Computed values

We ran r²SCAN on CaPd2Zn2 in I4/mmm and found that its interband part of Im ε(ω) at a photon energy of 0.5 eV is 67, its interband part of Im ε(ω) at a photon energy of 0.75 eV is 68, its interband part of Im ε(ω) at a photon energy of 1 eV is 46, its interband part of Im ε(ω) at a photon energy of 1.25 eV is 31, its interband part of Im ε(ω) at a photon energy of 1.5 eV is 19 and its interband part of Im ε(ω) at a photon energy of 2 eV is 11. We ran r²SCAN on rhombohedral calcium iridium oxide (Ca2Ir3O8) in R-3m and found that its mean Bader charge on calcium atoms is 1.62 e, its mean Bader charge on iridium atoms is 1.72 e and its mean Bader charge on oxygen atoms is -1.05 e. We ran HSE on monoclinic Ca-Mg-Sn compound CaMg3Sn2 in C2/m and found that its calculated energy band gap is 0.0 eV. We ran r²SCAN on RuIrSi2 in Cm and found that its average interband contribution to Im(ε) in the 800–2500 nm range is 13.